Simulation summary

We ran r²SCAN on an In atom (bonded to 5 O; 2.81 Å from the defect) at interstitial H (charge -1; as a hydroxyl; nearest metals Zn at 2.4 Å, Zn at 2.4 Å, Zn at 2.5 Å, Zn at 2.5 Å and Ga at 2.6 Å) in reduced-density amorphous InGaZnO4 (ρ = 4.75 g cm⁻³) (remark: not checked against measurements; a learned potential made the glass; it may ionize in a larger cell; metals trap two of the electrons, and in HSE06 such forms are almost never as stable as charge +1; without the cell's charged background, about 0.2 eV higher per unit of positive charge; with the core hole its sign may differ) and found that its initial-state chemical shift of the In 1s binding energy from its mean in the defect-free film is -0.41 eV and its initial-state ΔBE(In 1s) vs. the same atom without the defect is -0.12 eV.